DFT (LDA) gives BaSrLiReO6 (F-43m) (remark: doubtful: the cell and its end members may not have kept one structure) an excess enthalpy over a mechanical mixture of Fm-3m Ba2LiReO6 and Fm-3m Sr2LiReO6 of 9.758 meV atom⁻¹.